First-principles data

[DFT-LDA] Se4TaW, freestanding sheet (remark: doubtful: it includes the strain energy of another functional's geometry): formation energy = -0.64 eV per atom
[r²SCAN] rhombohedral AsPPbSn (R3m) (remark: doubtful: it includes the strain energy of another functional's geometry): formation energy = 0.03 eV per atom
[GGA-PBEsol] orthorhombic CuIrMo2 (Pmm2): formation energy = -0.06 eV per atom
[GGA-PBEsol] SrZrGa2Pb2 (Amm2) (remark: doubtful: it includes the strain energy of another functional's geometry): formation energy = -0.26 eV per atom
[GGA-PBEsol] rhombohedral ordered Ba0.5Ca0.5CO3 (R-3m): formation energy = -2.34 eV per atom
[PET-OMat-S (machine-learned potential)] cubic InMg4Y (F-43m): formation energy = 0.00 eV per atom
[PBEsol+D3] monoclinic SSeSn (Cm), Cm order with 42% unlike pairs (remark: doubtful: it includes the strain energy of another functional's geometry): formation energy = -0.45 eV per atom
[GGA-PBE] orthorhombic ordered Hf0.5Zr0.5ReSi (Amm2): formation energy = -0.77 eV per atom
[PBE+D3(BJ)] trigonal Se3Sn2Te3V (P3m1): formation energy = -0.26 eV per atom
[r²SCAN] orthorhombic Co2NiSi6 (Cmcm) (remark: doubtful: it includes the strain energy of another functional's geometry): formation energy = -0.43 eV per atom
[SevenNet-l3i5 (machine-learned potential)] rhombohedral Li16N8OTa2 (R-3): formation energy = -0.95 eV per atom
[MACE-MPA-0 (machine-learned potential)] PdAuAgIn (R-3m): formation energy = -0.23 eV per atom
[DFT-LDA] Ta2Nb2TiMoN6 (P-6): formation energy = -1.71 eV per atom
[PET-OMAD-S (machine-learned potential)] orthorhombic ordered SnTe0.5Se0.5 (Pmc21) (remark: doubtful: it includes the strain energy of another functional's geometry): formation energy = -0.34 eV per atom
[r²SCAN] K3Rb3Bi2 (P-6m2): formation energy = -0.49 eV per atom
[r²SCAN] β-GaSe (P63/mmc) (remark: doubtful: it includes the strain energy of another functional's geometry): formation energy = -0.69 eV per atom; vs experiment: GaSe (phase not stated): formation enthalpy = -35 kcal/mol, or -0.759 eV/atom (298 K, combustion calorimetry)
[GGA-PBE] trigonal Mo3NbS4Se4 (P3m1) (remark: doubtful: it includes the strain energy of another functional's geometry): formation energy = -0.79 eV per atom
[PET-OMAD-S (machine-learned potential)] monoclinic GeN4Si2 (Cc): formation energy = -0.82 eV per atom
[DFT-LDA] AlGa3O6 (R-3): formation energy = -2.55 eV per atom
[DFT-LDA] trigonal ordered Zr0.5Ti0.5S2 (P-3m1): formation energy = -1.54 eV per atom
[r2SCAN+rVV10+SOC] rhombohedral BiSSbTe2 (R3m): formation energy = -0.17 eV per atom
[optB88-vdW] orthorhombic Mo2ReS8Ti (Imm2): formation energy = -1.14 eV per atom
[PET-OMat-S (machine-learned potential)] S4WZr, freestanding sheet: formation energy = -1.02 eV per atom
[GGA-PBEsol] Ca2HfZrO6 (Fm-3m): formation energy = -3.26 eV per atom
[MACE-MPA-0 (machine-learned potential)] tetragonal NbScSn4 (I422): formation energy = -0.20 eV per atom
[TPSS] monoclinic AlAs6Ga5 (Cm) (remark: doubtful: it includes the strain energy of another functional's geometry): formation energy = -0.35 eV per atom
[MACE-MPA-0 (machine-learned potential)] rhombohedral Al2NP (R3m): formation energy = -0.78 eV per atom
[GGA-PBE] tetragonal ErFe9Ge2 (I41/amd): formation energy = -0.12 eV per atom
[r2SCAN+rVV10] monoclinic O6RuSnSr2 (C2/m) (remark: doubtful: it includes the strain energy of another functional's geometry): formation energy = -2.32 eV per atom
[PBE+D3(BJ)] Hg3Bi2S2Cl8 (C2/m): formation energy = -0.86 eV per atom
[GGA-PBE] GeSb2Te4 (I-4m2) (remark: doubtful: it includes the strain energy of another functional's geometry): formation energy = 0.00 eV per atom; vs experiment: GeSb2Te4 (layered tetradymite-like, R-3m): formation enthalpy = -79.14 kJ/mol (298 K, silver-saturated, extrapolated from 455-505 K, EMF of galvanic cells)
[GGA-PBE] hexagonal ReSe2Te2W (P-6m2) (remark: doubtful: it includes the strain energy of another functional's geometry): formation energy = -0.02 eV per atom